crystal, space group, functional, relative energy vs. P2/c ordering [meV atom⁻¹]
ScTaO4, P21212, hybrid DFT (HSE06), 43.42